DFT results

1. Bi4GaTe7 [P-3m1]: r²SCAN+rVV10 shear modulus 14 GPa, Young's modulus of elasticity 37 GPa
2. HfTi2AlN [Cmcm]: r²SCAN shear modulus 115 GPa, Young's modulus of elasticity 276 GPa
3. HfVO4 [P2/c]: r²SCAN+U shear modulus 104 GPa, Young's modulus of elasticity 273 GPa
4. Ag2GeTeSe2 [Imm2]: r²SCAN shear modulus 12 GPa, Young's modulus of elasticity 33 GPa
5. Ba2Sc2(B2O5)(BO3)2 [C2/c]: r²SCAN shear modulus 38 GPa, Young's modulus of elasticity 102 GPa
6. CdMn2Cl6 [P-31m]: r²SCAN+U+rVV10 shear modulus 12 GPa, Young's modulus of elasticity 31 GPa
7. Ag2ZnSnS4 [I-4]: r²SCAN shear modulus 17 GPa, Young's modulus of elasticity 47 GPa
8. CuGeAsS [Pmn2_1]: r²SCAN shear modulus 40 GPa, Young's modulus of elasticity 101 GPa
9. HgIn4As4Se [R3m]: r²SCAN+rVV10 shear modulus 25 GPa, Young's modulus of elasticity 66 GPa
10. Sc4Pt3Ga [R-3m]: r²SCAN shear modulus 41 GPa, Young's modulus of elasticity 111 GPa
11. Ga8SbP7 [F-43m]: r²SCAN shear modulus 53 GPa, Young's modulus of elasticity 131 GPa
12. orthorhombic SrPbO3 [Pnma]: r²SCAN shear modulus 57 GPa, Young's modulus of elasticity 148 GPa
13. Ba2LaMn2O7 [I4/mmm]: r²SCAN shear modulus 68 GPa, Young's modulus of elasticity 175 GPa
14. MgAl2S4 [Fd-3m]: r²SCAN shear modulus 40 GPa, Young's modulus of elasticity 103 GPa
15. Hf5NiSb3 [P63/mcm]: r²SCAN shear modulus 68 GPa, Young's modulus of elasticity 173 GPa
16. La3Al2 [Imm2]: r²SCAN shear modulus 26 GPa, Young's modulus of elasticity 66 GPa
17. NdB [Cmcm]: r²SCAN shear modulus 28 GPa, Young's modulus of elasticity 73 GPa
18. anilite (Cu7S4): r²SCAN shear modulus 18 GPa, Young's modulus of elasticity 50 GPa
19. DyNiGa4 [Cmcm]: r²SCAN shear modulus 53 GPa, Young's modulus of elasticity 135 GPa
20. MgZnTeSe [R3m]: r²SCAN shear modulus 20 GPa, Young's modulus of elasticity 54 GPa
21. Ta2WRu [Fm-3m]: r²SCAN shear modulus 130 GPa, Young's modulus of elasticity 335 GPa
22. Sc4Sb3Te [Cmmm]: r²SCAN shear modulus 43 GPa, Young's modulus of elasticity 107 GPa
23. Ta3SiN [Cmcm]: r²SCAN shear modulus 132 GPa, Young's modulus of elasticity 339 GPa
24. CaMgSn [Pnma]: r²SCAN shear modulus 34 GPa, Young's modulus of elasticity 81 GPa